## Y3Cu11 (Immm)
r2SCAN results
interband ε2 (3 eV): 9.1
interband ε2 (5 eV): 5.0

## TaAlGe (Fdd2)
r2SCAN results
quadrupole coupling size (Al): 9.63 MHz
highest NQR line (Al): 2.86 MHz
field gradient Vzz (Ge): -9.16 ×10²¹ V/m²
field gradient's asymmetry (Ge): 0.20
quadrupole coupling size (Ge): 43.4 MHz
highest NQR line (Ge): 7.21 MHz

## Ba2Zn3Al4Si (P-4m2)
r2SCAN results
volume: 22.1 Å³/atom

## FeRh5Zn4 (P4/mmm)
r2SCAN results
width of hyperbolic range: 0.00 eV
mean interband ε2 from 800 to 2500 nm: 26

## C3H18ClLaNO13P3 (Cc)
r2SCAN+rVV10 results
electron density of states mass: 14 m_e
effective density of conduction states at 300 K: 1.3e+21 per cm³
distance to the next conduction band: 0.00 eV
hole mass: 11 m_e
hole mass within layers: 9.3 m_e
hole density of states mass: 7.3 m_e

## Na2CeCu2Se4 (C2/m)
r2SCAN + spin-orbit coupling results
valence spin splitting: 0.00 meV
valence spin splitting coefficient α: 0.00 eV Å
conduction spin splitting: 0.00 meV
conduction spin splitting coefficient α: 0.00 eV Å

## G-phase Zr6Ni16Si7
r2SCAN results
formation energy: -0.79 eV/atom

## CHKN4O (P21/c)
r2SCAN+rVV10 shifted to the HSE06 gap results
onset of direct absorption at 1 per μm: 5.09 eV
calculated onset above band gap: 0.06 eV
onset of direct absorption at 10 per μm: 5.26 eV
direct absorption at 589 nm: 0.00 per μm
efficiency of an ideal solar cell 0.5 μm thick by direct absorption: 0.0 %

## La4RuGe3 (Pmm2)
r2SCAN results
electrons per atom (filled shells, Ge 4s): 1.4
band centre from the Fermi level (filled shells, Ge 4s): -8.29 eV
electrons per atom (filled shells, Ge 4p): 2.8
band centre from the Fermi level (filled shells, Ge 4p): -2.30 eV

## CuFe2(AsO4)2(OH)2 (P-1)
r2SCAN+U results
formation energy: -1.42 eV/atom

## Zn2RhF8 (C2/m)
r2SCAN results
mean spins with what they induce (Rh): 1 μB

## HfTi3Pd2 (P4mm)
r2SCAN results
states at the Fermi level per eV per atom of its element (Hf 5d): 0.56
states at the Fermi level per eV per atom of its element (Ti 3d): 0.68
states at the Fermi level per eV per atom of its element (Pd 4d): 0.22